Calculated properties

Rb2Bi3 (No. 69); PET-OMat-S (machine-learned potential); lowest optical phonon at the zone centre (negative if imaginary): 25.35 cm⁻¹